Simulation summary

Task: estimate the DFT (LDA) result for a sheet of BN [P-6m2] (4 layers) (remark: doubtful).
Answer: ionization potential 6.14 eV